GGA-PBEsol run on Ag3Cu [I4/mmm, tetragonal] finished: bulk modulus = 128 GPa
GGA-PBEsol run on YScPdAg [Amm2, orthorhombic] finished: theoretical band gap = 0.00 eV
DFT-LDA run on Sb2Se2Te [R3m], -2.4% uniaxial strain along [1-100] finished: energy relative to the unstrained cell = 3.365 meV/atom, uniaxial stress, positive in tension = -1.609 GPa
HSE run on SnGe3Te4 [R3m] (remark: doubtful) finished: theoretical band gap = 0.24 eV